When a Ga atom (bonded to 5 O at 1.85 to 2.03 Å) in non-crystalline In-Ga oxide of metal composition In:Ga = 1:5 (defect-free, quenched sample 1) is calculated with r²SCAN with semicore states (remark: such values missed their lab check; a learned potential made the glass), the ⁷¹Ga QCC (C_Q) is -19.4 MHz.

We ran r²SCAN ΔSCF on a Ga atom (neighbours O at 1.86, 1.87, 1.88 and 1.88 Å; nearest metal Ga at 2.68 Å; 2.51 Å from the defect) at an O vacancy (charge +2; the missing O was bonded to 2 Ga and 1 Zn; nearest metals Ga at 2.5 Å, Ga at 2.9 Å, Zn at 3.0 Å, Ga at 3.6 Å and In at 3.8 Å) in amorphous InGaZnO4 of low density (4.75 g/cm³) (remark: not checked against measurements; a learned potential made the glass; without the cell's charged background, about 0.2 eV higher per unit of positive charge) and found that its gallium 2p core-level binding energy minus its mean value in the film without defects is 0.77 eV.

We ran DFT-PBEsol on epsilon-AuSn$_{2}$ (r2SCAN structure, axes a < b < c) and found that its Sharvin conductance per unit area through the (111) plane is 0.330 ×10¹⁵ S/m².

We ran DFT-PBEsol on SrRh6As4 in P-6m2 (r2SCAN structure) and found that its ⟨v$_{F}$⟩ is 3.46 ×10⁵ m/s.